Task: estimate the r²SCAN on HSE06 geometries result for the (Fe_Ga + In_Ga) complex in GaN (charge 0, spin 5/2, about Cs symmetry, nucleus: Fe with 4 N at 1.95 to 1.98 Å, part of the defect and with the most spin) (remark: transition-metal guests' couplings missed their lab check; the orbital term is left out, and may be large).
Answer: ⁵⁷Fe Fermi contact coupling -10.9 MHz and iron-57 axial hyperfine constant (A∥ − A_iso)/2 -0.10 MHz